Relaxed structures from a DFT study of Si on Hf's site near the interface of monoclinic HfO2(001) on amorphous SiO2

They can include metastable forms and reference structures, such as a clean host or a free molecule. Learned potentials proposed many of the starting structures, and made any amorphous part.

A periodic cell (Hf99O356Si79, charge -2), relaxed in HSE06:
534
Lattice="11.5873 11.5557 0 -11.3424 11.5557 0 0 0 26.6217" pbc="T T T"
O -0.958 1.826 0.113
O 0.528 4.079 0.054
O 2.867 8.643 0.061
O -3.525 8.84 0.105
O 7.944 8.835 0.103
O -8.003 11.329 0.096
O 3.46 11.328 0.08
O -0.838 13.385 0.105
O 0.65 15.64 0.054
O 3 20.203 0.094
O 1.155 6.734 0.181
O 1.301 18.295 0.21
O -5.164 15.715 0.311
O 6.292 15.713 0.308
O -1.828 5.299 0.519
O 0.585 9.311 0.495
O -8.56 13.861 0.51
O 2.905 13.86 0.502
O -1.701 16.856 0.518
O 0.713 20.87 0.519
O -3.882 11.82 0.612
O 7.583 11.819 0.616
O 5.443 7.043 0.737
Hf -5.773 11.415 0.701
Hf 5.693 11.41 0.7
O -6.018 7.03 0.759
Hf 3.538 6.792 0.957
Hf -1.466 9.02 0.973
Hf 3.663 18.344 0.966
Hf -1.344 20.573 0.986
Hf 0.79 2.237 1.236
Hf 0.912 13.793 1.225
Hf -3.699 4.487 1.256
Hf -3.57 16.042 1.263
Hf -2.218 12.349 1.411
Hf 9.248 12.346 1.417
Hf -6.596 14.757 1.405
Hf 4.862 14.753 1.396
Hf 2.412 10.101 1.535
Hf 0.133 5.591 1.584
Hf -9.051 10.106 1.562
Hf 0.256 17.146 1.593
Hf -4.643 7.991 1.683
Hf 6.819 7.985 1.677
O 3.648 4.91 1.758
O -10.137 11.877 1.78
O 1.329 11.881 1.766
O -3.013 14.242 1.82
O 8.445 14.243 1.813
O 3.752 16.459 1.757
O -5.596 9.737 1.893
O 5.879 9.739 1.89
O -0.838 7.355 1.991
O -0.708 18.91 2.003
O -1.334 10.692 2.384
O 10.132 10.692 2.396
O -5.863 13.002 2.359
O 5.603 13.005 2.354
O 0.916 3.785 2.544
O -3.718 6.168 2.463
O 3.291 8.374 2.524
O 1.044 15.335 2.541
O -3.593 17.727 2.457
O -8.171 8.362 2.567
O -0.633 1.749 2.745
O -2.845 8.67 2.717
O 8.62 8.667 2.719
O -0.51 13.302 2.736
O 1.708 6.285 2.764
O -7.595 10.967 2.782
O 3.871 10.969 2.764
O -5.026 15.565 2.83
O 6.433 15.573 2.826
O 1.818 17.829 2.812
O -1.122 5.128 3.234
O 1.253 9.75 3.242
O -7.791 14.413 3.222
O 3.68 14.41 3.222
O -1.008 16.671 3.222
O -3.195 12.112 3.276
O 8.267 12.113 3.282
O 1.379 21.298 3.27
O -5.571 7.584 3.49
O 5.875 7.572 3.471
Hf 0.352 11.561 3.65
Hf 2.633 4.635 3.695
Hf -1.962 6.979 3.716
Hf 4.839 9.351 3.745
Hf -11.119 11.564 3.664
Hf -4.182 13.85 3.709
Hf 7.28 13.851 3.7
Hf 2.757 16.175 3.699
Hf -1.846 18.527 3.721
Hf -6.618 9.357 3.755
Hf -7.366 12.621 4.041
Hf 4.108 12.607 4.035
Hf 1.774 7.937 4.11
Hf -2.793 10.303 4.101
Hf 8.665 10.299 4.112
Hf 1.9 19.491 4.137
Hf -0.59 3.363 4.179
Hf -5.134 5.69 4.185
Hf -0.47 14.91 4.164
Hf -5.019 17.247 4.193
O -9.394 12.342 4.411
O 2.074 12.343 4.405
O -2.598 3.045 4.502
O 4.337 5.357 4.497
O -0.239 7.587 4.544
O -4.803 10.028 4.465
O 6.66 10.011 4.472
O -2.464 14.581 4.514
O 4.459 16.948 4.477
O -0.104 19.11 4.562
O -0.916 10.572 5.027
O 10.552 10.56 5.04
O -5.473 12.869 5.029
O 5.992 12.885 5.027
O 1.335 3.643 5.101
O -3.231 5.942 5.117
O 3.616 8.266 5.086
O 1.447 15.202 5.095
O -3.1 17.479 5.103
O -7.811 8.258 5.157
O -0.297 1.47 5.337
O 2.06 6.103 5.336
O 4.39 10.719 5.346
O -0.167 13.03 5.331
O -2.5 8.399 5.375
O -7.078 10.728 5.351
O -4.705 15.323 5.387
O 6.745 15.345 5.384
O 2.208 17.638 5.407
O -2.373 19.943 5.369
O 1.369 8.982 5.899
O -3.181 11.32 5.907
O 8.286 11.306 5.917
O -7.735 13.615 5.906
O 3.732 13.61 5.892
O 1.495 20.533 5.912
O -0.952 4.356 5.972
O -5.492 6.607 6.046
O 5.99 6.593 6.026
O -0.824 15.942 5.953
Hf 1.602 1.741 6.3
Hf -0.586 8.631 6.343
Hf 6.29 10.931 6.328
Hf -5.177 10.978 6.301
Hf 1.737 13.289 6.289
Hf -0.482 20.172 6.348
Hf -2.956 4.062 6.35
Hf 3.924 6.361 6.399
Hf -2.845 15.624 6.359
Hf 4.068 17.918 6.377
Hf 3.132 9.629 6.747
Hf -1.435 11.991 6.699
Hf 10.034 11.973 6.714
Hf -6.017 14.334 6.745
Hf 5.456 14.305 6.717
Hf 0.844 5.083 6.799
Hf -3.747 7.361 6.799
Hf -8.352 9.661 6.75
Hf 0.916 16.619 6.789
Hf -3.658 18.923 6.814
O -9.318 11.447 7.049
O -4.729 9.141 7.11
O 6.779 9.153 7.145
O 2.149 11.46 7.05
O -2.346 13.804 7.143
O 9.099 13.79 7.126
O 4.51 16.096 7.133
O 4.522 4.57 7.192
O -0.17 6.847 7.198
O 0.002 18.412 7.23
O 4.194 8.035 7.551
O -0.597 10.303 7.623
O -0.458 21.83 7.632
O 1.619 3.301 7.719
O -5.127 12.614 7.661
O 6.345 12.607 7.651
O 1.798 14.909 7.707
O -2.871 5.669 7.768
O -7.452 7.964 7.763
O -2.744 17.221 7.761
O 2.492 5.765 7.862
O -6.671 10.525 7.933
O 4.776 10.537 7.931
O 0.223 12.867 7.944
O 0.091 1.264 7.952
O -2.101 8.206 8.044
O -4.276 15.176 8.008
O 7.164 15.189 7.989
O 2.593 17.472 8.034
O -1.96 19.743 8.034
O 1.929 9.326 8.497
O -2.537 11.639 8.49
O 8.95 11.633 8.514
O 4.422 13.996 8.528
O 2.131 20.847 8.499
O -7.061 14.004 8.551
O -0.163 16.261 8.607
O -0.237 4.761 8.665
O -4.791 7.041 8.672
O 6.684 7.028 8.68
Hf -5.79 8.815 8.941
Hf -10.388 11.1 8.878
Hf 1.081 11.16 8.873
Hf -3.423 13.435 8.913
Hf 8.043 13.431 8.9
Hf 3.349 4.282 8.998
Hf 5.563 8.737 9.005
Hf 3.469 15.759 8.969
Hf -1.185 6.542 9.058
Hf -1.098 18.062 9.062
Hf -2.099 9.865 9.343
Hf 4.84 12.136 9.284
Hf -6.645 12.175 9.287
Hf 0.18 2.895 9.366
Hf -4.336 5.213 9.429
Hf 9.335 9.821 9.356
Hf 0.297 14.457 9.384
Hf -4.218 16.769 9.459
Hf 2.621 19.107 9.453
Si 2.169 8.026 9.625
O -4.073 9.527 9.745
O 7.363 9.513 9.742
O -8.635 11.789 9.672
O 2.828 11.839 9.664
O 0.517 7.416 9.836
O -1.819 2.446 9.861
O -1.683 13.965 9.896
O -6.187 16.473 9.878
O 5.239 16.456 9.859
O 0.667 18.646 9.923
O -0.262 10.217 10.188
O 6.728 12.414 10.243
O -0.108 21.666 10.192
O 2.013 3.124 10.297
O -4.764 12.405 10.253
O 2.158 14.76 10.301
O -2.475 5.373 10.373
O -7.03 7.739 10.387
O -2.316 16.895 10.37
O 0.457 0.967 10.54
O -6.324 10.231 10.517
O 5.109 10.31 10.498
O -3.981 14.826 10.539
O 7.472 14.861 10.526
O 0.609 12.58 10.557
O 2.976 17.163 10.633
O 2.949 5.402 10.744
O -1.642 19.44 10.731
O 4.939 7.809 10.785
O -1.782 7.892 10.783
O 1.995 9.029 11.104
O 8.956 10.938 11.135
O -2.523 10.996 11.117
O -7.024 13.168 11.083
O 4.454 13.205 11.059
O 2.233 20.394 11.098
O -0.196 3.86 11.265
O -0.074 15.43 11.262
O -4.731 6.133 11.515
Hf -9.027 12.762 11.514
Hf 2.472 12.751 11.533
Hf -2.225 3.64 11.573
Hf 4.736 5.973 11.628
Hf 7.051 10.413 11.597
Hf -4.408 10.468 11.605
Hf -2.119 15.189 11.591
O -4.513 17.539 11.565
Hf 4.849 17.483 11.616
Hf 0.234 19.797 11.7
Hf 0.062 8.292 11.76
Hf 10.745 11.516 11.817
Hf -0.734 11.583 11.808
Hf -5.213 13.775 11.803
Hf 6.267 13.754 11.777
Hf 3.86 9.435 11.888
Hf -7.617 9.476 11.893
Hf 1.603 4.555 12.036
Hf 1.694 16.148 12.021
Hf -3.055 7.045 12.401
O -3.929 8.779 12.398
O 7.592 8.759 12.421
O -8.442 11.142 12.363
O 3.08 11.165 12.38
Hf -2.925 18.564 12.404
O 1.442 6.888 12.485
O 5.152 15.417 12.49
O -6.32 15.383 12.556
O 1.596 18.429 12.562
O -0.531 9.892 12.715
O -0.318 21.384 12.709
O -1.711 13.218 12.821
O 9.762 13.182 12.794
O 2.677 14.449 12.842
O 2.546 2.857 12.868
O -4.146 12.237 12.89
O 7.318 12.222 12.866
O -7.456 7.722 12.998
O 7.759 14.626 13.032
O -2.095 4.975 13.066
O 3.872 7.813 13.125
O -6.007 10.49 13.097
O 5.465 10.472 13.089
O -10.664 12.195 13.146
O 0.802 12.199 13.148
O -3.728 14.637 13.056
O -1.956 16.478 13.109
O -0.837 18.616 13.191
O 3.268 5.423 13.315
O -0.985 7.114 13.255
O 3.428 16.953 13.261
Si 4.135 14.658 13.528
Si 2.627 6.885 13.593
O -6.572 13.121 13.633
O 4.908 13.15 13.596
Si 8.369 13.246 13.626
Si -7.343 14.625 13.566
Si 2.848 18.439 13.577
O 0.5 4.825 13.67
Si -3.105 13.27 13.656
O 0.635 16.334 13.666
Si -0.865 5.594 13.943
Si -0.721 17.128 13.943
Si -6.312 11.581 14.248
Si 5.135 11.589 14.21
O 1.519 9.792 14.266
O 1.724 21.36 14.269
O -3.418 6.928 14.384
O -3.257 18.451 14.394
Si -10.647 11.261 14.45
Si 0.774 11.266 14.454
O 4.032 15.08 15.041
O 2.12 7.347 15.071
O -7.532 11.011 15.101
O -0.732 11.042 15.067
O 3.9 11.05 15.06
O 10.784 10.995 15.064
O -7.486 15.036 15.079
O 2.43 18.948 15.062
O -3.164 13.239 15.282
O 8.305 13.216 15.253
O -5.206 11.776 15.403
O 6.232 11.788 15.375
O -1.091 5.346 15.539
Si 1.536 8.778 15.541
O -0.898 16.93 15.55
Si 1.732 20.334 15.531
O -2.551 9.123 15.59
O 8.959 9.087 15.601
O -9.833 11.944 15.702
O 1.596 11.923 15.713
Si -3.255 7.658 15.786
Si -3.112 19.189 15.791
O 0.007 8.691 16.035
Si -1.171 9.812 16.031
O 0.186 20.172 15.951
Si -0.984 21.306 16.015
Si -4.468 12.926 16.241
Si 6.998 12.919 16.211
Si -8.581 11.104 16.303
Si 2.87 11.091 16.278
O -4.71 7.835 16.446
O 6.772 7.831 16.438
O 6.112 14.274 16.442
O -5.371 14.27 16.455
Si -6.761 15.117 16.499
Si 4.721 15.117 16.482
O -9.033 9.581 16.688
O 2.441 9.559 16.651
O 4.762 5.136 16.79
O 4.89 16.687 16.808
O -2.436 6.889 16.988
O -2.314 18.412 17.002
Si -1.224 5.829 17.066
Si -1.075 17.386 17.082
O 10.271 10.309 17.515
O -1.313 10.397 17.515
O -7.833 14.516 17.537
O 3.63 14.486 17.483
O 0.15 6.531 17.554
O 3.49 11.838 17.56
O -7.964 11.865 17.576
O 0.271 18.12 17.6
O -6.903 7.694 17.677
O 4.565 7.692 17.657
O -4.151 12.325 17.71
O 7.328 12.31 17.674
Si -5.396 8.307 17.806
Si 6.071 8.303 17.789
Si 4.191 6.134 17.932
O -5.157 9.892 17.898
O 6.296 9.89 17.876
Si 4.315 17.688 17.945
O 2.614 5.98 18.137
O 2.736 17.533 18.139
O -1.465 4.673 18.224
O -1.304 16.214 18.224
Si 3.177 13.216 18.35
Si -8.294 13.234 18.379
O 1.474 1.7 18.704
Si -4.452 11.083 18.733
Si 7.03 11.07 18.698
O 1.606 13.253 18.697
Si 1.188 6.357 18.765
Si 1.325 17.924 18.794
Si -1.435 10.611 19.091
Si 10.065 10.573 19.075
O -4.826 7.692 19.207
O 6.637 7.694 19.196
O 4.963 5.657 19.267
O 5.082 17.213 19.282
O -3.026 10.706 19.423
O 8.465 10.666 19.353
O -0.626 11.945 19.487
O 10.84 11.927 19.471
O 1.306 7.716 19.61
O 1.469 19.277 19.643
Si -0.769 4.378 19.688
O 0.638 5.179 19.726
O -7.404 13.275 19.708
O 4.087 13.262 19.667
Si -0.626 15.936 19.7
O 0.775 16.746 19.753
Si 0.365 1.465 19.861
O -0.729 9.394 19.9
O -5.545 11.39 19.88
O 5.966 11.395 19.867
Si 0.505 13.024 19.864
O -0.592 20.935 19.935
O -0.463 2.833 20
O -0.308 14.397 20.023
Si -5.338 6.431 20.071
Si 6.127 6.431 20.061
O -4.099 5.448 20.326
O -3.976 17.006 20.321
O 1.809 10.124 20.438
Si 0.712 8.921 20.477
O -9.649 10.133 20.466
Si 0.855 20.474 20.508
Si -6.544 12.348 20.698
Si 4.939 12.339 20.669
O -1.684 4.864 20.932
O -1.561 16.421 20.929
O -10.172 12.559 21.212
O 1.318 12.552 21.205
O -6.008 6.832 21.498
O 5.453 6.829 21.488
O 3.806 11.531 21.536
O -5.523 13.286 21.51
O 5.935 13.287 21.5
Si -3.15 5.014 21.557
Si -9.279 11.244 21.6
Si 2.201 11.226 21.574
O -7.676 11.553 21.578
Si -3.027 16.573 21.552
O 0.535 8.481 22.029
O -6.121 15.762 21.998
O 5.341 15.763 21.997
O 7.861 15.148 22.146
O -3.601 15.152 22.147
O 0.682 20.03 22.058
Si -5.102 14.563 22.379
Si 6.358 14.561 22.373
Si 5.027 5.71 22.577
Si 5.149 17.265 22.582
O -3.184 6.196 22.685
O -3.06 17.756 22.679
O -9.762 10.611 23.03
O 1.722 10.59 23.005
O 3.534 5.834 23.112
O 3.657 17.392 23.117
Si 0.738 9.327 23.392
Si 0.864 20.886 23.418
O -5.467 5.845 23.864
O -0.696 9.821 23.922
O -5.282 14.027 23.903
O 6.179 14.024 23.896
O -5.343 17.407 23.858
O -0.578 21.36 23.941
Si -4.074 6.616 23.992
Si -3.948 18.177 23.987
O 7.115 8.182 24.247
O -4.354 8.177 24.253
O 10.265 12.246 24.336
O -1.209 12.255 24.329
O -0.231 2.973 24.424
O 1.705 4.656 24.355
O -0.111 14.537 24.421
O 1.832 16.217 24.364
O -3.186 10.411 24.487
O 8.279 10.416 24.495
Si 3.208 5.17 24.564
O 1.318 8.4 24.576
O -7.807 12.989 24.594
O 3.656 12.992 24.584
Si 3.335 16.729 24.571
O 1.456 19.969 24.604
O -0.756 5.49 24.755
Si -1.659 10.764 24.793
Si 9.807 10.759 24.804
O -0.626 17.056 24.755
Si -6.533 13.989 24.907
Si 4.932 13.988 24.903
O -7.195 15.448 24.914
O 4.271 15.449 24.918
Si 0.329 4.348 25.069
Si 0.453 15.909 25.07
Si -0.363 1.6 25.218
Si -0.245 13.162 25.21
O -3.313 6.03 25.296
Si -4.192 9.421 25.3
Si 7.275 9.42 25.301
O -3.184 17.595 25.289
O 3.429 6.207 25.716
O -5.518 10.208 25.72
O 5.947 10.205 25.72
O -10.203 12.62 25.668
O 1.259 12.626 25.658
O 3.563 17.768 25.722
Si -1.776 6.213 25.774
Si -1.649 17.774 25.775
O -1.327 7.722 25.994
Si -8.571 12.653 25.988
Si 2.892 12.654 25.977
O -1.19 19.277 26.008
Si 1.369 8.214 26.177
Si 1.501 19.777 26.204
O -1.489 10.756 26.404
O 9.976 10.754 26.416
O -6.127 13.395 26.374
O 5.336 13.392 26.369
